First-principles data

When rhombohedral CuZnSe2 (R3m) is calculated with GGA-PBE (remark: without LO-TO splitting), the highest Γ-point phonon frequency is 203 cm⁻¹.

We ran GGA-PBE on millerite (nickel(II) sulfide) (R3m) and found that its average DOS within approximately ±0.4 eV of the Fermi level is 0.504 states/eV per atom.